Computed values

amorphous SiO₂ surface model (OH coverage = 4.1 nm⁻²), band of the antisymmetric C-H stretch of CH3 bonded to Si (6 modes per cell) at the reacting site after the step O-H* + SiMe3Cl → O-SiMe3* + HCl, 1.5 nm² surface cell
functional: rev-vdW-DF2
remark: such values missed their lab check in r2SCAN+rVV10; one small patch, and a learned potential made the glass; the product may have lower forms
harmonic wavenumber (intensity-weighted mean): 3009 cm-1

gaseous SbF2Br⁺, doublet, cation of: bromodifluoroantimony
functional: ωB97X-D3(BJ)
harmonic wavenumber (mode 1 of 6 in ascending order): 85 cm-1
harmonic wavenumber (mode 2 of 6 in ascending order): 118 cm-1
harmonic wavenumber (mode 3 of 6 in ascending order): 172 cm-1
harmonic wavenumber (mode 4 of 6 in ascending order): 223 cm-1
harmonic wavenumber (mode 5 of 6 in ascending order): 696 cm-1
harmonic wavenumber (mode 6 of 6 in ascending order): 715 cm-1

wurtzite GaN in P63mc, Fe on Ga's site next to interstitial H, charge 0, Cs symmetry, local vibrational mode: the 3rd highest of 4, a bend or wag of H across its bond to N
functional: HSE06 at r2SCAN's lattice
harmonic wavenumber: 853 cm-1

β-Si₃N₄(0001) with NH₂ and NH coverages of 6.0 and 6.0 nm⁻², band of the C-C stretch of CH3 bonded to C (mixed with the rock of CH3 bonded to C; one mode per cell) at the reacting site after the step N-H* + Hf(NEtMe)4 → N-Hf(NEtMe)3* + HNEtMe, 1.5 nm² surface cell
functional: GGA-PBEsol
remark: such values missed their lab check in r2SCAN+rVV10; the product may have lower forms
harmonic wavenumber: 1036 cm-1

monoclinic HfO2 in P21/c, Mg on Hf's site next to interstitial H, charge -1, C1 symmetry, local vibrational mode: the highest of 3, mainly a stretch of O-H
functional: PBEsol at r2SCAN's lattice
remark: rough, as the stretch pulls hard on its neighbours
harmonic wavenumber: 2779 cm-1

alpha-Al₂O₃, aluminum-site carbon complexed with oxygen-site fluorine, charge +2, C1 symmetry, local vibrational mode: the highest of 3
functional: RPBE at r2SCAN's lattice
remark: its lab check passed, but had no case like this
harmonic wavenumber: 1386 cm-1

clean Si0.5Ge0.5(001)-2×1, band of the Si-H stretch of SiH bonded to two Ge and Si (one mode per cell) at the reacting site after the step GeH4(g) → GeH3* + H* (at the two atoms of one dimer (bare Si and bare Si)), 2.5 nm² surface cell
functional: rev-vdW-DF2
remark: the product may have lower forms
harmonic wavenumber: 2070 cm-1

H–Si(100)(2×1) with one Si–H bond per dimer atom, band of the rock of CH3 bonded to Al (the 3rd highest in wavenumber of 3 such; one mode per cell) at the reacting site after the step Si-H* + AlMe3 → Si-AlMe2* + CH4, 1.2 nm² surface cell
functional: r2SCAN+rVV10
remark: the product may have lower forms
harmonic wavenumber: 529 cm-1
harmonic wavenumber with D in place of H: 397 cm-1

gaseous NCl2⁺, singlet, cation of: nitrogen dichloride
functional: ωB97X-D3(BJ)
harmonic wavenumber (mode 1 of 3 in ascending order): 390 cm-1
harmonic wavenumber (mode 2 of 3 in ascending order): 836 cm-1
harmonic wavenumber (mode 3 of 3 in ascending order): 974 cm-1

Ge(100)-(2×1), with one OH and one H on each dimer, and every OH on the same side of the row, band of the C-C stretch of CH3 bonded to C (mixed with the N-C stretch of CH3 bonded to N; rock of CH3 bonded to C; the lower in wavenumber of 2 such; one mode per cell) at the reacting site after the step O-H* + Hf(NEtMe)4 → O-Hf(NEtMe)3* + HNEtMe, 1.3 nm² cell
functional: rev-vdW-DF2
remark: the product may have lower forms
harmonic wavenumber: 978 cm-1

4H-SiC, silicon self-interstitial, 4H polytype, charge -2, C1 symmetry, local vibrational mode: the highest of 4 found about its light atoms, mostly of atoms other than the defect's Si
functional: HSE06 at r2SCAN's lattice
remark: further local modes may be missing; may lie within the host's longitudinal optical band
harmonic wavenumber: 983 cm-1

cubic C in Fd3̄m, carbon self-interstitial complexed with a hydrogen interstitial, charge -1, Cs symmetry, local vibrational mode: the 2nd highest of 7 found about its light atoms
functional: HSE06 at r2SCAN's lattice
harmonic wavenumber: 1892 cm-1

hydroxylated bixbyite In₂O₃(111) surface with 3.4 bridging OH/nm², gain peak (mostly the O-H stretch of weakly hydrogen-bonded OH bonded to three In; the higher in wavenumber of 2 such) in the infrared difference spectrum (after less before, reacting groups only, field normal to the surface, 20 cm-1 line width) of the step O-H* + HfCl4 → O-HfCl3* + HCl, 1.8 nm² surface cell
functional: r2SCAN+rVV10
remark: such values missed their lab check in r2SCAN+rVV10; the product may have lower forms
harmonic wavenumber: 3647 cm-1

AlN(10-10), with one NH2 on each top Al and one H on each top N, band of the Al-N stretch of NH2 bonded to Al (mixed with the motion of the slab's own bonds; one mode per cell) at the reacting site after the step N-H* + Hf(NEtMe)4 → N-Hf(NEtMe)3* + HNEtMe, 0.9 nm² cell
functional: r2SCAN+rVV10
remark: noisy force constants; the product may have lower forms
harmonic wavenumber: 726 cm-1
harmonic wavenumber with D in place of H: 707 cm-1

(1̄11) facet of monoclinic ZrO₂ hydroxylated to 4.5 bridging OH sites per nm², band of the O-H stretch of weakly hydrogen-bonded OH bonded to two Zr (one mode per cell) at the reacting site after the step O-H* + HfCl4 → O-HfCl3* + HCl, 1.3 nm² surface cell
functional: GGA-PBEsol
remark: such values missed their lab check in r2SCAN+rVV10; the product may have lower forms
harmonic wavenumber: 3483 cm-1

gaseous CH2⁺, doublet, cation of: methylene
functional: ωB97X-D3(BJ)
harmonic wavenumber (mode 1 of 3 in ascending order): 942 cm-1
harmonic wavenumber (mode 2 of 3 in ascending order): 3000 cm-1
harmonic wavenumber (mode 3 of 3 in ascending order): 3246 cm-1